A P–Sn defect pair (PIn–SnIn) in In1 P1 (charge state +1, Cs symmetry) was studied in r²SCAN, where its mean separation of the defect's phosphorus atom from 3 neighbouring phosphorus atoms in a cell of 64 lattice sites sampled at one k-point equals 2.257 angstrom and its total spin magnetic moment equals 0 μB.